Calculated properties

Calculations on an iron interstitial defect in alpha-Al$_{2}$O$_{3}$ (charge +1, spin 3/2, about Ci symmetry, nucleus: O with 4 Al at 1.88 to 2.04 Å and 1 Fe at 2.08 Å, 2.08 Å from the atom with the most spin, mean of 2 alike) with r²SCAN on HSE06 geometries (remark: in a test radical the isotropic part was over 25% off the all-electron value) yield an isotropic part of the ¹⁷O hyperfine tensor of -16.1 MHz and a ¹⁷O anisotropic hfi parameter (A∥ − a)/2 of -2.89 MHz.

With DD-PBE0 on HSE06 geometries, we obtain for a magnesium–oxygen divacancy (V$_\text{Mg}$–V$_\text{O}$) in MgO (charge +1, spin 1/2, about C4v symmetry, nucleus: O with 6 Mg at 2.08 to 2.14 Å, 2.95 Å from the atom with the most spin, mean of 4 alike) an isotropic part of the ¹⁷O hyperfine tensor of -2.61 MHz, a ¹⁷O anisotropic hfi parameter (A∥ − a)/2 of -4.16 MHz, an oxygen-17 quadrupole coupling constant (QCC) of -0.68 MHz and a Voronoi spin population of the atom of 0.022 electrons.

Calculations on boron at the silicon position in alpha-quartz O$_{2}$Si [P3$_{2}$21, No. 154] (charge 0, spin 1/2, about C1 symmetry, nucleus: O with 2 Si at 1.60 to 1.62 Å, 2.59 Å from the atom with the most spin) with DD-PBE0 on HSE06 geometries yield an isotropic part of the ¹⁷O hyperfine tensor of -4.47 MHz, a ¹⁷O anisotropic hfi parameter (A∥ − a)/2 of -6.73 MHz, an oxygen-17 quadrupole coupling constant (QCC) of -5.56 MHz and a Voronoi spin population of the atom of 0.032 electrons.

With HSE06, we obtain for a cobalt interstitial defect in m-HfO$_{2}$ (charge 0, spin 1/2, about C1 symmetry, nucleus: O with 4 Hf at 2.10 to 2.29 Å, 2.89 Å from the atom with the most spin) an isotropic part of the ¹⁷O hyperfine tensor of 12.1 MHz, a ¹⁷O anisotropic hfi parameter (A∥ − a)/2 of 4.95 MHz, an oxygen-17 quadrupole coupling constant (QCC) of 0.76 MHz, an EFG asymmetry parameter η of 0.31, a Voronoi spin population of the atom of -0.057 electrons and a net s-electron spin within the atom's projector augmented-wave sphere of -0.001 electrons.